Q: What does MGGAC give for rhombohedral BaSeSO6 (R3, #146) (+1.6% biaxial strain in the (0001) plane, other dimensions held)?
A: The theoretical E_gap is 5.11 eV.

Task: estimate the DD-PBE0 result for monoclinic AlGaIn2P4 (Pm, #6) (-2% uniaxial strain along [010]).
Answer: theoretical E_gap 1.60 eV
Experiment gives unstrained Al0.25Ga0.25In0.5P (alloy, F-43m) a band gap of 2.25 eV (disordered alloy, at direct-indirect crossover composition).

Q: What does AM05 give for tetragonal NbVCN (P4/nmm, #129)?
A: The theoretical E_gap is 0.00 eV.

Q: What does GW (G₀W₀@PBEsol) give for anatase-type SnO2 (I41/amd, #141)?
A: The theoretical E_gap is 3.28 eV.
When SnO2 (phase not stated) is measured, the band gap is 3.5 eV (approximate value, undoped n-type).

Q: What does HSE give for hexagonal CaS (P63/mmc, #194) (+1% uniaxial strain along [11-20])?
A: The theoretical E_gap is 3.62 eV.
In the lab, unstrained CaS (Fm-3m) shows a band gap of 4.4 eV.

Task: estimate the BLYP result for tetragonal NbYO4 (I41/a, #88) (+0.75% uniaxial strain along [001]).
Answer: theoretical E_gap 3.81 eV
When unstrained NbYO4 (C2/c) is measured, the optical gap is 4.4 eV (luminescence excitation spectrum).

Task: estimate the HSE result for cubic Mg4SrK (F-43m, #216).
Answer: theoretical E_gap 0.00 eV

Task: estimate the optPBE-vdW result for tetragonal MoTaN (P4/nmm, #129).
Answer: theoretical E_gap 0.00 eV

Task: estimate the r²SCAN result for monoclinic RuMnP4 (P2/m, #10) (on the lattice of MnRuAs4).
Answer: theoretical E_gap 0.00 eV

Task: estimate the DD-RSH-CAM result for orthorhombic Cu2LiCsBr4 (I222, #23) (+0.5% uniaxial strain along [100]) (remark: doubtful: the differences between the cells may be largely numerical noise or rounding).
Answer: theoretical E_gap 5.87 eV

Q: What does HSE give for tetragonal TiRb2Cl4Br2 (I4/mmm, #139) (+1.6% biaxial strain in the (001) plane)?
A: The theoretical E_gap is 3.09 eV.

Q: What does HSE06+D3(BJ) give for CoRhO4 (P2/m) (remark: doubtful)?
A: The theoretical E_gap is 0.80 eV.